monoclinic Ta2N2PCl in Pc by PET-MAD-S 1.6 (machine-learned potential) -> min. optical phonon freq. at Γ (imag. as negative) 85.00 cm^-1
ScCu2 in I4/mmm, at 5 GPa by PBEsol -> min. optical phonon freq. at Γ (imag. as negative) 179.4 cm^-1
hexagonal cadmium zinc selenide (CdZnSe2) in P63mc by PBEsol -> min. optical phonon freq. at Γ (imag. as negative) 29.72 cm^-1
orthorhombic Ta2MoCN2 in Amm2 by PET-OMat-S (machine-learned potential) -> min. optical phonon freq. at Γ (imag. as negative) 166.1 cm^-1
Co2Cu in I4/mcm by MACE-MPA-0 (machine-learned potential) -> min. optical phonon freq. at Γ (imag. as negative) -32.68 cm^-1
hcp Ag in P63/mmc by PET-OMat-S (machine-learned potential) -> min. optical phonon freq. at Γ (imag. as negative) 65.89 cm^-1
monoclinic Si2GeN4 in P21/m, ε_[010] = -2%, uniaxial by PBEsol -> min. optical phonon freq. at Γ (imag. as negative) 137.6 cm^-1
InBAsSb in Pmm2 by PBE+D4 -> min. optical phonon freq. at Γ (imag. as negative) 36.32 cm^-1
monoclinic hafnium titanium molybdenum silicide (Hf2TiMoSi2) in P21/m by MACE-MPA-0 (machine-learned potential) -> min. optical phonon freq. at Γ (imag. as negative) 85.11 cm^-1
RbNbS3 in Amm2 by SevenNet-l3i5 (machine-learned potential) -> min. optical phonon freq. at Γ (imag. as negative) 59.87 cm^-1
wurtzite SiGe in P63mc, -1.2% biaxial strain in the (11-20) plane by PET-OMAD-S (machine-learned potential) -> min. optical phonon freq. at Γ (imag. as negative) 62.96 cm^-1
hexagonal Lu4P2O3 in P-6m2 by SevenNet-0+D3(BJ) (machine-learned potential) -> min. optical phonon freq. at Γ (imag. as negative) -105.6 cm^-1
tetragonal cobalt nickel silicide (Co2NiSi6) in I4/mmm, ε_[100] = +1%, uniaxial by MACE-MPA-0 (machine-learned potential) -> min. optical phonon freq. at Γ (imag. as negative) 133.0 cm^-1
rhombohedral Pb4HgSeTe4 in R3m by GFN1-xTB (tight binding) -> min. optical phonon freq. at Γ (imag. as negative) 44.18 cm^-1
tetragonal AuLi2AsS4 in P-42m by SevenNet-l3i5 (machine-learned potential) -> min. optical phonon freq. at Γ (imag. as negative) -40.09 cm^-1
trigonal SnSi5C6 in P3m1, at 4.5 GPa by PBEsol -> min. optical phonon freq. at Γ (imag. as negative) 88.94 cm^-1
orthorhombic calcium orthostannate in Pbam, ε_[001] = -0.5%, uniaxial by rigid-ion Morse (force field) -> min. optical phonon freq. at Γ (imag. as negative) 93.68 cm^-1
orthorhombic B3PAs2 in Imm2, under biaxial strain of +2.4% in the (100) plane by PBEsol -> min. optical phonon freq. at Γ (imag. as negative) 179.2 cm^-1
monoclinic barium calcium zirconium oxide (BaCaZr2O6) in Pm by MACE-MPA-0 (machine-learned potential) (remark: doubtful) -> min. optical phonon freq. at Γ (imag. as negative) 76.71 cm^-1
hexagonal silicon carbide in P-6m2 by LDA -> min. optical phonon freq. at Γ (imag. as negative) 70.99 cm^-1
orthorhombic In3GaAsSb3 in Pmm2 by PET-OMat-S (machine-learned potential) -> min. optical phonon freq. at Γ (imag. as negative) 35.09 cm^-1
Bi2S3 in R-3m by PBE+D3(BJ) -> min. optical phonon freq. at Γ (imag. as negative) 43.43 cm^-1
MgS in P63mc, at 4.5 GPa by PBEsol -> min. optical phonon freq. at Γ (imag. as negative) 26.28 cm^-1, ε∞ (isotropic average) 4.142, n∞ (orientational average) 2.035, optical anisotropy Δn (ne − no) 0.007 [experiment: MgS (B1, Fm-3m) at ambient pressure: refractive index = 2.271 (at 589 nm); MgS (rock salt, Fm-3m) at ambient pressure: electronic permittivity = 5.1]
Hf2ZrS2Se4, atomically thin sheet by r²SCAN -> min. optical phonon freq. at Γ (imag. as negative) 53.93 cm^-1